Computed values

compound	case	functional	remark	result
free-standing slab model of the anatase (I41/amd) TiO$_2$ (101) surface containing 6 cation layers	2×1, no adsorbates, 2 Gd_Ti + 1 V_O / 39 Å², dopants in the outermost cation layer	r2SCAN on r2SCAN+rVV10 geometries	not checked against measurements	solution energy (taking up bixbyite Gd2O3 and giving off rutile TiO2) 0.617 eV per Gd; doping-induced change in the vacuum level difference (dopant-side surface minus opposite surface) -1.34 eV
vacuum-separated Hf$_{0.5}$Zr$_{0.5}$O$_2$ (111) slab containing 6 cation planes and constructed from the non-centrosymmetric orthorhombic structure (space group Pca2_1)	polar axis c, Hf and Zr in alternate planes, with 1 × (OH⁻ added on the positive face and H⁺ added on the negative face), doped with 2 Gd for Hf and 1 O vacancy per 45 Å² cell, dopants in the middle layers	r2SCAN on r2SCAN+rVV10 geometries	not checked against measurements; the doped film is only metastable	ΔE$_{sol}$ (host + bixbyite Gd$_2$O$_3$ → doped host + monoclinic HfO$_2$) 0.239 eV per Gd